Computed values

| Compound | Symmetry | System | Method | Result |
|---|---|---|---|---|
| InGaBi2 | P42/nmc | (001) surface, 19.7 Å film | DFT (PBE) | WF 4.4 eV |
| Ag3As | P63cm | - | DFT (PBEsol) | unit cell dimension a 7.757 Å; lattice parameter c 8.161 Å |